one Ag atom in Rh(110) (substitutional site, top surface layer) / RPBE on rescaled rev-vdW-DF2 geometries (remark: the same calculation in rev-vdW-DF2 missed its lab check on pure metals) / substitution energy (Ag taken from solid Ag, Rh returned to solid Rh): -0.26 eV / segregation energy (from the like site 5.2 Å deep, negative if this site is favored): -1.38 eV
Si-terminated (021) surface of C49-TiSi2 containing one Cl-on-Ti point defect at a depth of 4.5 Å, axes a < c < b, Cl relaxes off the site / BEEF-vdW on rescaled rev-vdW-DF2 geometries (remark: the same calculation in rev-vdW-DF2 missed its lab check on pure metals; the real surface would probably be partly covered by its own adatoms; a host atom moved far off its site) / substitution energy (Cl taken from gaseous HCl minus ½ H2, Ti returned to solid Ti): 5.76 eV